Calculated properties

Within r²SCAN, Nb2RhPt (P4/mmm) is found to have a mean interband ε2 from 800 to 2500 nm of 22.
MoCoP2 (Pnma) was studied in r²SCAN, where its mean interband ε2 from 800 to 2500 nm equals 23.
Sc2GaBi (Cmcm) was studied in r²SCAN, where its mean interband ε2 from 800 to 2500 nm equals 21.
Within r²SCAN, DyRu2Si2 (I4/mmm) is found to have a mean interband ε2 from 800 to 2500 nm of 22.
Within r²SCAN, Ag4Au4Ga (I4/mmm) is found to have a mean interband ε2 from 800 to 2500 nm of 42.
BaAu10In2 (Fmmm) was studied in r²SCAN, where its mean interband ε2 from 800 to 2500 nm equals 56.
Within r²SCAN, ordered Zr0.2Ti0.8Mn (P4/mmm) is found to have a mean interband ε2 from 800 to 2500 nm of 40.
Cu6Au5Ge (Immm) was studied in r²SCAN, where its mean interband ε2 from 800 to 2500 nm equals 48.
Within r²SCAN, SrPd2As (Pnma) is found to have a mean interband ε2 from 800 to 2500 nm of 17.
Within r²SCAN, Y2CoAl4Si2 (I4/mmm) is found to have a mean interband ε2 from 800 to 2500 nm of 21.
Within r²SCAN, YbAu2In (Fm-3m) is found to have a mean interband ε2 from 800 to 2500 nm of 72.
Sc5Sb4S (I4/mmm) was studied in r²SCAN, where its mean interband ε2 from 800 to 2500 nm equals 13.